Computed values

crystal, space group, case, theory, remark, result
CaZnC2N4, "R-3m, rhombohedral", superlattice period 1 + 1, PBEsol, doubtful, hole mass (harmonic mean over directions) 0.944 m_e
ordered Mg0.125Cd0.875S0.125Se0.875, "P3m1, trigonal", -0.5% (0001) biaxial strain, HSE06, without LO-TO splitting, top optical phonon 307 cm-1
BeZnSi2Bi4, "I-4, tetragonal", -, r²SCAN+SOC, -, energy of formation 0.3 eV/atom
Pt3Cd, "Pm-3m, cubic", -, HSE06, -, volume 16 Å³/atom